{"formula": "K2Pt3US6", "sg": "Fmmm", "xc": "DFT (r2SCAN)", "magnetization M [μB/atom]": 0.2}
{"formula": "Sr2Mg3Ag", "sg": "R-3m", "xc": "DFT (r2SCAN)", "strontium 4d density of states at the Fermi energy per eV per strontium atom": 1.04, "silver 4d density of states at the Fermi energy per eV per silver atom": 0.028}